Calculated properties

Within DFT (r2SCAN), interstitial Al in ZnInGaO4 [R3m] (ordered model, charge +3) is found to have a distance from Al to O (the 5th nearest O) of 2.11 Å, a stretching force constant between Al and O (the 5th nearest O) of -1.3 eV/Å², a distance from Al to Zn (the nearest Zn) of 2.55 Å and a stretching force constant between Al and Zn (the nearest Zn) of 5.2 eV/Å².